Relaxed structures from a DFT study of Cu(hfac)2 adsorbed on Al/Cu-terminated η2-CuAl(001) (axes b < c < a)

They can include metastable forms and reference structures, such as a clean host or a free molecule. Learned potentials proposed many of the starting structures, and made any amorphous part.

A slab (Al72C10Cu67F12H2O4), relaxed in rev-vdW-DF2 with the first 96 atoms held:
167
Lattice="12.7364 0 0 -3.9308 11.6078 0 0 0 30" pbc="T T F"
Al 2.988 1.012 6
Al 9.356 1.012 6
Cu 0.957 2.48 6.026
Cu 7.325 2.48 6.026
Al 1.677 4.881 6
Al 8.045 4.881 6
Cu -0.354 6.35 6.026
Cu 6.015 6.35 6.026
Al 0.367 8.75 6
Al 6.735 8.75 6
Cu -1.664 10.219 6.026
Cu 4.704 10.219 6.026
Al 0.236 0.08 6.053
Al 6.604 0.08 6.053
Al -1.074 3.949 6.053
Al 5.294 3.949 6.053
Al -2.385 7.819 6.053
Al 3.984 7.819 6.053
Cu 3.058 3.192 7.314
Cu 9.426 3.192 7.314
Cu 1.748 7.061 7.314
Cu 8.116 7.061 7.314
Cu 0.438 10.931 7.314
Cu 6.806 10.931 7.314
Cu 5.284 1.789 7.399
Cu 11.652 1.789 7.399
Cu 3.973 5.659 7.399
Cu 10.341 5.659 7.399
Cu 2.663 9.528 7.399
Cu 9.031 9.528 7.399
Al 0.909 2.464 8.638
Al 7.277 2.464 8.638
Al -0.401 6.334 8.638
Al 5.967 6.334 8.638
Al -1.711 10.203 8.638
Al 4.657 10.203 8.638
Al 3.487 1.181 8.86
Al 9.855 1.181 8.86
Al 2.177 5.05 8.86
Al 8.545 5.05 8.86
Al 0.866 8.919 8.86
Al 7.235 8.919 8.86
Al 4.754 3.767 9.083
Al 11.123 3.767 9.083
Al 3.444 7.636 9.083
Al 9.812 7.636 9.083
Al 2.134 11.505 9.083
Al 8.502 11.505 9.083
Cu 1.69 0.572 10.321
Cu 8.059 0.572 10.321
Cu 0.38 4.442 10.321
Cu 6.748 4.442 10.321
Cu -0.93 8.311 10.321
Cu 5.438 8.311 10.321
Cu 2.605 3.039 10.406
Cu 8.974 3.039 10.406
Cu 1.295 6.908 10.406
Cu 7.663 6.908 10.406
Cu -0.015 10.777 10.406
Cu 6.353 10.777 10.406
Al 3.986 1.35 11.72
Al 10.354 1.35 11.72
Al 0.37 2.282 11.668
Al 6.738 2.282 11.668
Cu 4.707 3.75 11.694
Cu 11.075 3.75 11.694
Al 2.676 5.219 11.72
Al 9.044 5.219 11.72
Al -0.941 6.151 11.668
Al 5.427 6.151 11.668
Cu 3.397 7.62 11.694
Cu 9.765 7.62 11.694
Al 1.366 9.088 11.72
Al 7.734 9.088 11.72
Al -2.251 10.02 11.668
Al 4.117 10.02 11.668
Cu 2.086 11.489 11.694
Cu 8.455 11.489 11.694
Cu 1.75 0.593 12.982
Cu 8.119 0.593 12.982
Cu 0.44 4.462 12.982
Cu 6.808 4.462 12.982
Cu -0.87 8.331 12.982
Cu 5.498 8.331 12.982
Cu 2.666 3.059 13.067
Cu 9.034 3.059 13.067
Cu 1.355 6.928 13.067
Cu 7.723 6.928 13.067
Cu 0.045 10.798 13.067
Cu 6.413 10.798 13.067
Al 4.659 3.734 14.305
Al 11.028 3.734 14.305
Al 3.349 7.604 14.305
Al 9.717 7.604 14.305
Al 2.039 11.473 14.305
Al 8.407 11.473 14.305
Al 0.852 2.438 14.537
Al -0.453 6.318 14.542
Al -1.773 10.183 14.54
Al 7.242 2.425 14.586
Al 5.97 6.362 14.608
Al 4.589 10.168 14.55
Al 9.818 1.141 14.744
Al 2.124 5.024 14.708
Al 8.536 5.042 14.69
Al 3.455 1.165 14.772
Al 0.818 8.905 14.756
Al 7.167 8.936 14.778
Cu 6.338 4.299 16.012
Cu 4.106 5.724 15.961
Cu 11.821 1.825 16.072
Cu 10.504 5.72 16.056
Cu 2.801 9.615 16.098
Cu 9.188 9.568 16.079
Cu 1.253 0.417 16.178
Cu 7.597 0.416 16.165
Cu 5.463 1.84 16.155
Cu -0.117 4.273 16.152
Cu 4.975 8.115 16.21
Cu -1.4 8.166 16.158
Al 10.324 3.487 17.127
Al 8.993 7.34 17.149
Cu 9.709 1.1 17.23
Cu 1.979 5.032 17.17
Cu 8.385 4.986 17.155
Al 2.718 7.386 17.171
Al 7.745 11.213 17.164
Cu 3.359 1.166 17.288
Al 1.393 2.647 17.276
Al 0.003 6.489 17.312
Cu 7.056 8.797 17.296
Cu 0.722 8.869 17.262
Al 5.069 10.325 17.319
Al -1.193 10.383 17.279
Al 4.081 3.717 17.37
Al 7.656 2.594 17.488
Al 6.23 6.302 17.616
Al 1.572 11.235 17.643
Cu 5.201 1.942 18.691
O 4.726 4.156 18.971
O 7.147 2.557 19.239
C 5.551 5.235 19.357
O 2.14 11.127 19.373
F 3.586 6.588 19.631
C 7.416 3.631 20.046
C 6.767 4.813 20.097
F 4.533 10.103 20.065
F 9.721 3.038 20.262
C 4.729 6.142 20.263
O 4.302 1.647 20.434
F 5.434 7.247 20.626
C 2.445 11.124 20.624
H 7.172 5.546 20.797
C 8.582 3.348 20.965
F 2.975 8.856 20.974
C 3.52 10.093 20.986
F 4.303 5.546 21.399
C 4.798 1.217 21.498
C 5.814 0.241 21.652
F 8.331 2.271 21.756
F 8.892 4.386 21.769
F 4.077 10.293 22.191
F 3.039 2.373 22.632
H 6.187 0.057 22.656
C 4.28 1.892 22.792
F 5.1 2.925 23.114
F 4.27 1.035 23.842

A slab (Al72C10Cu67F12H2O4), relaxed in rev-vdW-DF2 with the first 96 atoms held:
167
Lattice="12.7364 0 0 -3.9308 11.6078 0 0 0 30" pbc="T T F"
Al 2.988 1.012 6
Al 9.356 1.012 6
Cu 0.957 2.48 6.026
Cu 7.325 2.48 6.026
Al 1.677 4.881 6
Al 8.045 4.881 6
Cu -0.354 6.35 6.026
Cu 6.015 6.35 6.026
Al 0.367 8.75 6
Al 6.735 8.75 6
Cu -1.664 10.219 6.026
Cu 4.704 10.219 6.026
Al 0.236 0.08 6.053
Al 6.604 0.08 6.053
Al -1.074 3.949 6.053
Al 5.294 3.949 6.053
Al -2.385 7.819 6.053
Al 3.984 7.819 6.053
Cu 3.058 3.192 7.314
Cu 9.426 3.192 7.314
Cu 1.748 7.061 7.314
Cu 8.116 7.061 7.314
Cu 0.438 10.931 7.314
Cu 6.806 10.931 7.314
Cu 5.284 1.789 7.399
Cu 11.652 1.789 7.399
Cu 3.973 5.659 7.399
Cu 10.341 5.659 7.399
Cu 2.663 9.528 7.399
Cu 9.031 9.528 7.399
Al 0.909 2.464 8.638
Al 7.277 2.464 8.638
Al -0.401 6.334 8.638
Al 5.967 6.334 8.638
Al -1.711 10.203 8.638
Al 4.657 10.203 8.638
Al 3.487 1.181 8.86
Al 9.855 1.181 8.86
Al 2.177 5.05 8.86
Al 8.545 5.05 8.86
Al 0.866 8.919 8.86
Al 7.235 8.919 8.86
Al 4.754 3.767 9.083
Al 11.123 3.767 9.083
Al 3.444 7.636 9.083
Al 9.812 7.636 9.083
Al 2.134 11.505 9.083
Al 8.502 11.505 9.083
Cu 1.69 0.572 10.321
Cu 8.059 0.572 10.321
Cu 0.38 4.442 10.321
Cu 6.748 4.442 10.321
Cu -0.93 8.311 10.321
Cu 5.438 8.311 10.321
Cu 2.605 3.039 10.406
Cu 8.974 3.039 10.406
Cu 1.295 6.908 10.406
Cu 7.663 6.908 10.406
Cu -0.015 10.777 10.406
Cu 6.353 10.777 10.406
Al 3.986 1.35 11.72
Al 10.354 1.35 11.72
Al 0.37 2.282 11.668
Al 6.738 2.282 11.668
Cu 4.707 3.75 11.694
Cu 11.075 3.75 11.694
Al 2.676 5.219 11.72
Al 9.044 5.219 11.72
Al -0.941 6.151 11.668
Al 5.427 6.151 11.668
Cu 3.397 7.62 11.694
Cu 9.765 7.62 11.694
Al 1.366 9.088 11.72
Al 7.734 9.088 11.72
Al -2.251 10.02 11.668
Al 4.117 10.02 11.668
Cu 2.086 11.489 11.694
Cu 8.455 11.489 11.694
Cu 1.75 0.593 12.982
Cu 8.119 0.593 12.982
Cu 0.44 4.462 12.982
Cu 6.808 4.462 12.982
Cu -0.87 8.331 12.982
Cu 5.498 8.331 12.982
Cu 2.666 3.059 13.067
Cu 9.034 3.059 13.067
Cu 1.355 6.928 13.067
Cu 7.723 6.928 13.067
Cu 0.045 10.798 13.067
Cu 6.413 10.798 13.067
Al 4.659 3.734 14.305
Al 11.028 3.734 14.305
Al 3.349 7.604 14.305
Al 9.717 7.604 14.305
Al 2.039 11.473 14.305
Al 8.407 11.473 14.305
Al -0.47 6.277 14.52
Al 5.913 6.31 14.54
Al 4.596 10.183 14.518
Al 0.912 2.436 14.637
Al 7.22 2.45 14.556
Al -1.758 10.236 14.584
Al 9.813 1.163 14.746
Al 0.859 8.892 14.7
Al 7.189 8.896 14.713
Al 3.434 1.166 14.775
Al 8.5 5.037 14.781
Al 2.12 5.062 14.752
Cu -1.333 8.159 15.999
Cu 9.162 9.576 15.988
Cu 5.428 1.844 16.09
Cu 11.813 1.823 16.087
Cu 4.137 5.695 16.062
Cu 10.491 5.779 16.123
Cu 4.987 8.146 16.139
Cu 2.852 9.584 16.053
Cu 1.215 0.413 16.241
Cu 7.586 0.428 16.169
Cu -0.069 4.263 16.16
Cu 6.292 4.299 16.182
Cu 9.709 1.157 17.235
Al 3.936 3.485 17.159
Al 10.406 3.542 17.169
Al 2.724 7.365 17.161
Cu 0.771 8.833 17.168
Cu 7.108 8.889 17.184
Al 5.158 10.378 17.233
Al 1.356 11.218 17.155
Cu 3.323 1.096 17.3
Al 7.732 2.65 17.312
Cu 2.016 4.989 17.257
Cu 8.434 5.072 17.304
Al 0.01 6.481 17.285
Al 6.497 6.531 17.27
Al -1.307 10.159 17.448
Al 7.863 11.281 17.454
Al 9.28 7.58 17.568
Al 1.19 2.626 17.692
Cu 1.517 0.326 18.771
O -1.98 9.685 19.021
O 8.335 11.31 19.223
O 0.539 2.735 19.389
C -2.835 8.605 19.353
F -0.903 7.215 19.691
F 10.912 3.832 19.896
C 8.039 10.231 20.01
C 8.668 9.036 20.058
C -2.063 7.679 20.282
F 5.764 10.937 20.253
O 2.305 0.64 20.555
C 0.173 2.732 20.622
F 9.935 6.583 20.607
H 8.234 8.302 20.739
C -0.951 3.725 20.943
C 6.879 10.52 20.938
F -0.422 4.951 21.155
F -1.669 8.255 21.439
C 1.754 1.081 21.589
C 0.711 2.033 21.682
F 6.506 9.453 21.675
F 7.181 11.53 21.796
F 11.068 3.387 22.027
H 0.284 2.216 22.666
F 3.55 0.145 22.855
C 2.24 0.431 22.909
F -2.371 10.884 23.113
F 2.027 1.228 23.984

A slab (Al72C10Cu67F12H2O4, net moment 0.8 μB), relaxed in rev-vdW-DF2 with the first 96 atoms held:
167
Lattice="12.7364 0 0 -3.9308 11.6078 0 0 0 30" pbc="T T F"
Al 2.988 1.012 6
Al 9.356 1.012 6
Cu 0.957 2.48 6.026
Cu 7.325 2.48 6.026
Al 1.677 4.881 6
Al 8.045 4.881 6
Cu -0.354 6.35 6.026
Cu 6.015 6.35 6.026
Al 0.367 8.75 6
Al 6.735 8.75 6
Cu -1.664 10.219 6.026
Cu 4.704 10.219 6.026
Al 0.236 0.08 6.053
Al 6.604 0.08 6.053
Al -1.074 3.949 6.053
Al 5.294 3.949 6.053
Al -2.385 7.819 6.053
Al 3.984 7.819 6.053
Cu 3.058 3.192 7.314
Cu 9.426 3.192 7.314
Cu 1.748 7.061 7.314
Cu 8.116 7.061 7.314
Cu 0.438 10.931 7.314
Cu 6.806 10.931 7.314
Cu 5.284 1.789 7.399
Cu 11.652 1.789 7.399
Cu 3.973 5.659 7.399
Cu 10.341 5.659 7.399
Cu 2.663 9.528 7.399
Cu 9.031 9.528 7.399
Al 0.909 2.464 8.638
Al 7.277 2.464 8.638
Al -0.401 6.334 8.638
Al 5.967 6.334 8.638
Al -1.711 10.203 8.638
Al 4.657 10.203 8.638
Al 3.487 1.181 8.86
Al 9.855 1.181 8.86
Al 2.177 5.05 8.86
Al 8.545 5.05 8.86
Al 0.866 8.919 8.86
Al 7.235 8.919 8.86
Al 4.754 3.767 9.083
Al 11.123 3.767 9.083
Al 3.444 7.636 9.083
Al 9.812 7.636 9.083
Al 2.134 11.505 9.083
Al 8.502 11.505 9.083
Cu 1.69 0.572 10.321
Cu 8.059 0.572 10.321
Cu 0.38 4.442 10.321
Cu 6.748 4.442 10.321
Cu -0.93 8.311 10.321
Cu 5.438 8.311 10.321
Cu 2.605 3.039 10.406
Cu 8.974 3.039 10.406
Cu 1.295 6.908 10.406
Cu 7.663 6.908 10.406
Cu -0.015 10.777 10.406
Cu 6.353 10.777 10.406
Al 3.986 1.35 11.72
Al 10.354 1.35 11.72
Al 0.37 2.282 11.668
Al 6.738 2.282 11.668
Cu 4.707 3.75 11.694
Cu 11.075 3.75 11.694
Al 2.676 5.219 11.72
Al 9.044 5.219 11.72
Al -0.941 6.151 11.668
Al 5.427 6.151 11.668
Cu 3.397 7.62 11.694
Cu 9.765 7.62 11.694
Al 1.366 9.088 11.72
Al 7.734 9.088 11.72
Al -2.251 10.02 11.668
Al 4.117 10.02 11.668
Cu 2.086 11.489 11.694
Cu 8.455 11.489 11.694
Cu 1.75 0.593 12.982
Cu 8.119 0.593 12.982
Cu 0.44 4.462 12.982
Cu 6.808 4.462 12.982
Cu -0.87 8.331 12.982
Cu 5.498 8.331 12.982
Cu 2.666 3.059 13.067
Cu 9.034 3.059 13.067
Cu 1.355 6.928 13.067
Cu 7.723 6.928 13.067
Cu 0.045 10.798 13.067
Cu 6.413 10.798 13.067
Al 4.659 3.734 14.305
Al 11.028 3.734 14.305
Al 3.349 7.604 14.305
Al 9.717 7.604 14.305
Al 2.039 11.473 14.305
Al 8.407 11.473 14.305
Al 7.224 2.443 14.544
Al -0.456 6.311 14.545
Al -1.77 10.187 14.547
Al 4.592 10.183 14.545
Al 0.887 2.454 14.585
Al 5.941 6.327 14.598
Al 3.446 1.135 14.745
Al 8.516 5.013 14.737
Al 2.143 5.061 14.724
Al 0.813 8.9 14.747
Al 7.181 8.936 14.744
Al 9.795 1.161 14.768
Cu 5.442 1.837 16.058
Cu 11.804 1.841 16.052
Cu 6.286 4.303 16.146
Cu 10.502 5.714 16.072
Cu 4.127 5.761 16.112
Cu 4.992 8.153 16.136
Cu 2.813 9.56 16.074
Cu 9.182 9.586 16.072
Cu 1.211 0.444 16.165
Cu 7.593 0.41 16.168
Cu -0.079 4.263 16.17
Cu -1.419 8.155 16.162
Al 3.943 3.467 17.106
Cu 3.313 1.126 17.244
Al 10.384 3.509 17.17
Cu 1.985 5.028 17.188
Cu 8.396 4.983 17.227
Al 9.017 7.365 17.156
Cu 0.68 8.879 17.236
Cu 7.071 8.867 17.244
Al 1.373 11.248 17.159
Al 7.751 11.256 17.175
Cu 9.695 1.128 17.285
Al 7.688 2.615 17.321
Al 0.042 6.493 17.295
Al 5.076 10.332 17.324
Al -1.318 10.361 17.321
Al 6.355 6.45 17.532
Al 2.75 7.483 17.468
Al 1.259 2.607 17.556
Cu 3.917 5.351 18.661
O 3.304 7.439 19.19
O 0.699 2.404 19.263
O 5.811 6.159 19.251
F 2.952 10.314 19.92
O 3.01 4.201 20.042
F -3.839 11.376 20
F 5.595 3.002 20.172
C 3.799 8.105 20.228
C 1.157 1.867 20.352
C 5.951 6.897 20.369
F 8.295 7.323 20.409
C 3.277 3.143 20.673
C 5.027 7.824 20.823
F 1.615 8.832 20.809
C 2.916 9.205 20.754
C 0.213 0.798 20.904
C 2.37 2.09 20.972
F 11.709 1.298 21.09
F 7.61 5.385 21.138
C 7.263 6.691 21.077
C 4.717 3.03 21.217
H 5.276 8.369 21.732
H 2.648 1.411 21.775
F 4.932 1.924 21.956
F 5.024 4.106 21.973
F 3.285 9.638 21.976
F 0.629 0.257 22.063
F 7.259 7.188 22.332

A slab (Al72C10Cu67F12H2O4), relaxed in rev-vdW-DF2 with the first 96 atoms held:
167
Lattice="12.7364 0 0 -3.9308 11.6078 0 0 0 30" pbc="T T F"
Al 2.988 1.012 6
Al 9.356 1.012 6
Cu 0.957 2.48 6.026
Cu 7.325 2.48 6.026
Al 1.677 4.881 6
Al 8.045 4.881 6
Cu -0.354 6.35 6.026
Cu 6.015 6.35 6.026
Al 0.367 8.75 6
Al 6.735 8.75 6
Cu -1.664 10.219 6.026
Cu 4.704 10.219 6.026
Al 0.236 0.08 6.053
Al 6.604 0.08 6.053
Al -1.074 3.949 6.053
Al 5.294 3.949 6.053
Al -2.385 7.819 6.053
Al 3.984 7.819 6.053
Cu 3.058 3.192 7.314
Cu 9.426 3.192 7.314
Cu 1.748 7.061 7.314
Cu 8.116 7.061 7.314
Cu 0.438 10.931 7.314
Cu 6.806 10.931 7.314
Cu 5.284 1.789 7.399
Cu 11.652 1.789 7.399
Cu 3.973 5.659 7.399
Cu 10.341 5.659 7.399
Cu 2.663 9.528 7.399
Cu 9.031 9.528 7.399
Al 0.909 2.464 8.638
Al 7.277 2.464 8.638
Al -0.401 6.334 8.638
Al 5.967 6.334 8.638
Al -1.711 10.203 8.638
Al 4.657 10.203 8.638
Al 3.487 1.181 8.86
Al 9.855 1.181 8.86
Al 2.177 5.05 8.86
Al 8.545 5.05 8.86
Al 0.866 8.919 8.86
Al 7.235 8.919 8.86
Al 4.754 3.767 9.083
Al 11.123 3.767 9.083
Al 3.444 7.636 9.083
Al 9.812 7.636 9.083
Al 2.134 11.505 9.083
Al 8.502 11.505 9.083
Cu 1.69 0.572 10.321
Cu 8.059 0.572 10.321
Cu 0.38 4.442 10.321
Cu 6.748 4.442 10.321
Cu -0.93 8.311 10.321
Cu 5.438 8.311 10.321
Cu 2.605 3.039 10.406
Cu 8.974 3.039 10.406
Cu 1.295 6.908 10.406
Cu 7.663 6.908 10.406
Cu -0.015 10.777 10.406
Cu 6.353 10.777 10.406
Al 3.986 1.35 11.72
Al 10.354 1.35 11.72
Al 0.37 2.282 11.668
Al 6.738 2.282 11.668
Cu 4.707 3.75 11.694
Cu 11.075 3.75 11.694
Al 2.676 5.219 11.72
Al 9.044 5.219 11.72
Al -0.941 6.151 11.668
Al 5.427 6.151 11.668
Cu 3.397 7.62 11.694
Cu 9.765 7.62 11.694
Al 1.366 9.088 11.72
Al 7.734 9.088 11.72
Al -2.251 10.02 11.668
Al 4.117 10.02 11.668
Cu 2.086 11.489 11.694
Cu 8.455 11.489 11.694
Cu 1.75 0.593 12.982
Cu 8.119 0.593 12.982
Cu 0.44 4.462 12.982
Cu 6.808 4.462 12.982
Cu -0.87 8.331 12.982
Cu 5.498 8.331 12.982
Cu 2.666 3.059 13.067
Cu 9.034 3.059 13.067
Cu 1.355 6.928 13.067
Cu 7.723 6.928 13.067
Cu 0.045 10.798 13.067
Cu 6.413 10.798 13.067
Al 4.659 3.734 14.305
Al 11.028 3.734 14.305
Al 3.349 7.604 14.305
Al 9.717 7.604 14.305
Al 2.039 11.473 14.305
Al 8.407 11.473 14.305
Al 0.852 2.438 14.537
Al -0.453 6.318 14.542
Al -1.773 10.184 14.54
Al 7.242 2.426 14.586
Al 5.97 6.362 14.607
Al 4.589 10.168 14.55
Al 9.819 1.142 14.744
Al 2.124 5.024 14.708
Al 8.536 5.042 14.69
Al 3.455 1.165 14.771
Al 0.818 8.905 14.757
Al 7.167 8.936 14.778
Cu 6.338 4.299 16.012
Cu 4.106 5.724 15.96
Cu 11.821 1.826 16.072
Cu 10.504 5.721 16.056
Cu 2.801 9.616 16.097
Cu 9.188 9.568 16.079
Cu 1.253 0.417 16.178
Cu 7.597 0.417 16.163
Cu 5.463 1.841 16.156
Cu -0.117 4.273 16.152
Cu 4.975 8.115 16.209
Cu -1.4 8.167 16.158
Al 10.324 3.487 17.128
Al 8.993 7.34 17.149
Cu 9.708 1.101 17.23
Cu 1.979 5.033 17.169
Cu 8.386 4.986 17.155
Al 2.719 7.387 17.172
Al 7.744 11.214 17.164
Cu 3.358 1.167 17.287
Al 1.393 2.647 17.276
Al 0.004 6.49 17.312
Cu 7.056 8.797 17.296
Cu 0.722 8.87 17.263
Al 5.069 10.325 17.319
Al -1.193 10.383 17.28
Al 4.081 3.718 17.371
Al 7.654 2.594 17.489
Al 6.231 6.301 17.614
Al 1.572 11.236 17.641
Cu 5.197 1.942 18.692
O 4.72 4.161 18.974
O 7.14 2.557 19.239
C 5.549 5.239 19.356
O 2.159 11.122 19.366
F 3.593 6.609 19.621
C 7.408 3.629 20.048
C 6.762 4.813 20.099
F 4.543 10.125 20.088
F 9.708 3.021 20.272
C 4.731 6.154 20.258
O 4.268 1.623 20.412
F 5.445 7.254 20.619
C 2.436 11.118 20.623
H 7.168 5.543 20.802
C 8.57 3.34 20.971
F 3.006 8.866 21.014
C 3.529 10.113 21.005
F 4.296 5.566 21.393
C 4.728 1.164 21.481
C 5.761 0.209 21.646
F 8.308 2.266 21.762
F 8.884 4.377 21.775
F 4.077 10.345 22.209
F 2.836 2.107 22.592
H 6.109 0.015 22.657
C 4.127 1.784 22.767
F 4.81 2.914 23.078
F 4.212 0.947 23.828
